Within r²SCAN+U, orthorhombic Nd3FeO6 in No. 36 is found to have a μ_Fe (excl. 4f moments) of 3.74 Bohr magnetons. tetragonal SmFe4Al8 in No. 139 was studied in DFT (r2SCAN), where its μ_Sm (excl. 4f moments) equals -0.09 Bohr magnetons and its μ_Fe (excl. 4f moments) equals 2.05 Bohr magnetons. orthorhombic PrMnO3 in No. 62 was studied in r²SCAN+U, where its μ_Mn (excl. 4f moments) equals 3.37 Bohr magnetons. orthorhombic Pr3CoGe2 in No. 62 was studied in DFT (r2SCAN), where its μ_Co (excl. 4f moments) equals 1.43 Bohr magnetons. Within DFT (r2SCAN), tetragonal DyFe2Si2 in No. 139 is found to have a μ_Fe (excl. 4f moments) of 2.60 Bohr magnetons and a μ_Si (excl. 4f moments) of -0.06 Bohr magnetons. Within DFT (r2SCAN), Th2Zn17-type Pr2Fe17 in R-3m is found to have a μ_Pr (excl. 4f moments) of -0.35 Bohr magnetons. Within DFT (r2SCAN), rhombohedral Sm2Cr2Fe15 in No. 166 is found to have a μ_Sm (excl. 4f moments) of -0.34 Bohr magnetons and a μ_Cr (excl. 4f moments) of -0.48 Bohr magnetons. orthorhombic DyGa in No. 63 was studied in DFT (r2SCAN), where its μ_Dy (excl. 4f moments) equals 0.09 Bohr magnetons. Within DFT (r2SCAN), tetragonal ErTiSi in No. 129 is found to have a μ_Er (excl. 4f moments) of -0.13 Bohr magnetons and a μ_Ti (excl. 4f moments) of 0.67 Bohr magnetons. orthorhombic HoFe6Ga6 in No. 71 was studied in DFT (r2SCAN), where its μ_Ho (excl. 4f moments) equals -0.15 Bohr magnetons. Within DFT (r2SCAN), PmNpO4 in P4/mbm is found to have a μ_Np (excl. 4f moments) of 1.82 Bohr magnetons and a μ_O (excl. 4f moments) of -0.05 Bohr magnetons. Within r²SCAN+rVV10, monoclinic K3SmU2S6 in No. 12 is found to have a μ_Sm (excl. 4f moments) of 0.06 Bohr magnetons and a μ_U (excl. 4f moments) of 2.55 Bohr magnetons. hexagonal SmCo4B in No. 191 was studied in DFT (r2SCAN), where its μ_B (excl. 4f moments) equals -0.08 Bohr magnetons. hexagonal PrNi5 in No. 191 was studied in DFT (r2SCAN), where its μ_Pr (excl. 4f moments) equals -0.07 Bohr magnetons. Dy2Co(SO4)2(TeO3)2 in P-1 was studied in r²SCAN+U, where its μ_Co (excl. 4f moments) equals 2.61 Bohr magnetons. rhombohedral PmPuO4 in No. 166 was studied in DFT (r2SCAN), where its μ_Pu (excl. 4f moments) equals 2.85 Bohr magnetons.